Calculated properties

Within rev-vdW-DF2, the band of the Si-O stretch of OH bonded to Si (mixed with the motion of the slab's own bonds; the lower in wavenumber of 2 such; one mode per cell) at the reacting site before the step Hf-O-H* + SiMe3(NMe2) → Hf-O-SiMe3* + HNMe2 (earlier: HfCl4 binds at O-H and loses Cl as HCl, then H2O replaces the grafted group's Cl with OH, releasing HCl (three times)) on α-cristobalite SiO2(101) surface with 4.9 single silanol groups per nm² (1.6 nm² surface cell) (remark: not checked against measurements) is found to have an I_IR per cell (E ⊥ surface) of 46 km/mol.